Q: What does r2SCAN+rVV10 give for the surface formed by adsorbing 3.7 HF per nm² on fluorinated rutile GeO₂(110) with terminal and bridging F coverages of 5.6 and 5.6 nm⁻², respectively (1.07 nm² cell) (remark: a rebuilt layer, which a real surface needn't reach; from a provisional projection; sensitive to the slab's thickness)?
A: The initial mean ICOHP of the O–Ge back bonds that survive modification, for surface O that ends up lifted and bonded to 1 added H is -6.32 eV and the mean ICOHP of unbroken O–Ge backbonds after surface modification (lifted surface O bound to 1 added H) is -5.35 eV.

Q: What does r2SCAN+rVV10 give for the clean p(2×2)-reconstructed Ge(100) surface with asymmetric (buckled) dimers after uptake of 6.3 I atoms/nm² (1.28 nm² cell) (remark: from a provisional projection)?
A: The avg. ICOHP (Ge–Ge back bonds, intact), before modification, surface Ge binding 1 added I is -4.86 eV and the post-modification mean ICOHP of surviving Ge-Ge back bonds at surface Ge bonded to 1 added I is -4.93 eV.